We ran SevenNet-l3i5 (machine-learned potential) on the (11-20) facet of hexagonal BaAgP (P63/mmc) (t_film = 8.9 Å) and found that its surface energy is 0.59 J/m^2.